First-principles data

crystal, symmetry, method, result
Al1 In4 Mg2 Sn4 Zn1, I222, PET-MAD-S 1.6 (machine-learned potential), "max. Γ phonon freq. (computed cell) 232.6 cm-1; E_mix (ref. MgIn₂ZnSn₂ and MgIn₂AlSn₂, both Ibam) -0.330 meV per atom"
Ca2 O1 S3 Zn2, Pmm2, MACE-MPA-0 (machine-learned potential), max. Γ phonon freq. (computed cell) 331.4 cm-1
Au1 Pt4 Sc1, F-43m, PBEsol, max. Γ phonon freq. (computed cell) 281.5 cm-1; isotropic Poisson ratio (VRH) 0.327; polycrystalline longitudinal sound velocity 4.370 km s⁻¹; transverse elastic wave velocity in the polycrystal 2.217 km s⁻¹; Debye temperature (elastic) 289.1 K
Ba1 Ca1 O12 Sr2 Ti2 Zr2, R3m, rigid-ion Morse (force field), max. Γ phonon freq. (computed cell) 998.9 cm-1
F5 H3 Ti4, P-43m, SevenNet-0 (machine-learned potential), max. Γ phonon freq. (computed cell) 1282 cm-1
Fe1 Ga7 N1, I4mm, SevenNet-0 (machine-learned potential), max. Γ phonon freq. (computed cell) 698.8 cm-1
K1 La2 Na1 O12 Sn4, I4/mmm, MACE-MPA-0 (machine-learned potential), max. Γ phonon freq. (computed cell) 750.6 cm-1
Bi1 Cu1 S3 Sr1, Cmcm, PET-OMat-S (machine-learned potential), max. Γ phonon freq. (computed cell) 264.6 cm-1
Cd1 Cl8 K2 Pd1 Zn1, Cm, PBEsol, max. Γ phonon freq. (computed cell) 357.9 cm-1
Bi3 Cu4 In4 Sb1, P-43m, PET-OMat-S (machine-learned potential), "max. Γ phonon freq. (computed cell) 130.8 cm-1; E_mix (ref. InCuSb and InCuBi, both F-43m) -0.051 meV per atom"
HfZrIr4, F-43m, PBEsol, max. Γ phonon freq. (computed cell) 262.3 cm-1; isotropic Poisson ratio (VRH) 0.282; polycrystalline longitudinal sound velocity 5.136 km s⁻¹; transverse elastic wave velocity in the polycrystal 2.828 km s⁻¹; Debye temperature (elastic) 369.1 K
N8 Ti1 V3 Zr2, Cm, PET-OMat-S (machine-learned potential), max. Γ phonon freq. (computed cell) 704.1 cm-1